Compound & Space group & System & Theory & Adsorption energy of CO by a learned potential, on a structure that it relaxed and DFT didn't [eV] \\
\hline
AlGaIr2 & P4/mmm, tetragonal & (111) facet & learned potential, on a structure that it relaxed and DFT didn't & -1.79 \\